CeAgBiS4 (Imma)
functional: r2SCAN+rVV10
shear modulus: 15.9 GPa
Young's modulus: 43.8 GPa
Poisson ratio: 0.38
density: 5.35 g/cm³
hydrostatic bulk modulus: 59.5 GPa
universal anisotropy index: 0.50

NaSi2O4(OH)·H2O (Fdd2, orthorhombic)
functional: r²SCAN
gap slope with pressure: 89.2 meV/GPa
calculated gap slope with log volume: -3.95 eV
calculated least direct gap slope with log volume: -4.14 eV
hydrostatic bulk modulus: 44.3 GPa

AgW3O9F (Cc, monoclinic)
functional: HSE06
calculated least direct gap: 2.87 eV
calculated band gap with spin-orbit coupling: 2.64 eV
calculated least direct gap with spin-orbit coupling: 2.70 eV

Cs2FeTe3 (Cmcm, orthorhombic)
functional: r2SCAN+rVV10
formation energy: -0.8 eV per atom

MgIrZnSi (P-3m1)
functional: r²SCAN
states at the Fermi level: 0.16 per eV per atom

TiCuAuIn (F-43m, cubic)
functional: r²SCAN
absorption of a small sphere in water (400 to 700 nm): 10 μm²/μm³
absorption of a small sphere in water (700 to 1350 nm): 6.3 μm²/μm³

SiO2 (Ia-3d, cubic)
functional: HSE06
calculated band gap: 7.6 eV
experiment: SiO2 (phase not stated): band gap = 9.0 eV (300 K)

TmIrSn (P-62m)
functional: r²SCAN
plasma frequency: 3.65 eV
rms Fermi velocity: 4.03 ×10⁵ m/s
resistivity times mean free path: 17.4 ×10⁻¹⁶ Ω m²
lowest plasma frequency: 2.99 eV
highest plasma frequency: 4.71 eV
resistivity times mean free path along best axis: 10.7 ×10⁻¹⁶ Ω m²

ZrPdAu4 (C2/m, monoclinic)
functional: r²SCAN
elastic constant (C44): 31.4 GPa
elastic constant (C55): 48.4 GPa
elastic constant (C66): 51.4 GPa
elastic constant (C15): 18.6 GPa
elastic constant (C25): -12.4 GPa
elastic constant (C35): 3.1 GPa

ordered Hg0.5Cd0.5S (R-3m, rhombohedral)
functional: r2SCAN+rVV10 shifted to the HSE06 gap
calculated onset above band gap: 0.81 eV
onset of direct absorption at 10 per μm: 3.49 eV
direct absorption at 589 nm: 0.39 per μm
efficiency of an ideal solar cell 0.5 μm thick by direct absorption: 11.6 %

RbTl2TiI6 (P1)
functional: r2SCAN+U+rVV10
magnetisation: 0.027 T

YSbI6 (C2, monoclinic)
functional: HSE06
calculated least direct gap: 3.12 eV
calculated band gap with spin-orbit coupling: 2.75 eV
calculated least direct gap with spin-orbit coupling: 2.80 eV